| formula | space group | theory | result |
|---|---|---|---|
| tetragonal HfGe$_2$O$_6$ | P4$_2$/mnm | HSE06 hybrid DFT | least vertical distance from the electrons' band to the next, near its edge, in HSE06, up to 5 eV 0.39 eV |
| (310)-oriented normal spinel ZnFe$_2$O$_4$ surface | - | HSE06, as a correction to r²SCAN+rVV10 | ionisation energy by HSE06 7.02 eV; electron affinity by HSE06 at the most stable face 3.75 eV |
| Ba2InOsO6 | Fm-3m | r2SCAN meta-GGA | volume 14.0 Å³/atom |
| (212)-oriented tetragonal Nb$_2$OsB$_2$ surface | P4/mnc | r2SCAN meta-GGA | work function 4.34 eV |
| (121)-oriented orthorhombic Na$_2$BaSi$_4$ surface | Ima2 | r2SCAN meta-GGA | surface energy 0.42 J/m2 |
| hexagonal Hf$_3$Pd$_3$Al$_2$ | P6$_3$/mcm | r2SCAN meta-GGA | shear modulus 64 GPa; Young's modulus 169 GPa |
| tetragonal PtCuAl$_4$ | P4/mmm | r2SCAN meta-GGA | magnetic moment 0.00 μB/atom |
| (001)-oriented tetragonal Tl$_9$SmTe$_6$ surface | I4/m | r²SCAN+rVV10 | surface energy 0.28 J/m2 |